{"compound": "β-Ga2O3", "space_group": "C2/m", "system": "vacancy of Ga, charge +2, spin 3/2, on the Ga site with 4 O at a mean 1.84 Å, about C1 symmetry, nucleus: O with 1 O at 1.31 Å, 6.47 Å from the atom with the most spin", "method": "r2SCAN on HSE06 geometries", "remark": "a lower, rearranged state exists; the state is in doubt; the ground state is unsure; in a test radical the isotropic part was over 25% off the all-electron value", "isotropic ¹⁷O hyperfine coupling a [MHz]": -28.3, "axial ¹⁷O hyperfine coupling b (A∥ = a + 2b) [MHz]": -33.7}
{"compound": "monoclinic HfO2", "system": "Si substituting for Hf complexed with the H interstitial, charge 0, spin 1/2, about C1 symmetry, nucleus: O with 1 Si at 1.67 Å and 2 Hf at 2.13 to 2.18 Å, 1.67 Å from the atom with the most spin", "method": "DD-PBE0 on HSE06 geometries", "remark": "this charge is never the stable one", "isotropic ¹⁷O hyperfine coupling a [MHz]": -56.1, "axial ¹⁷O hyperfine coupling b (A∥ = a + 2b) [MHz]": -13.0, "quadrupole coupling eQVzz/h of ¹⁷O [MHz]": -3.01, "net spin on the atom (in its Voronoi cell) [electrons]": 0.075}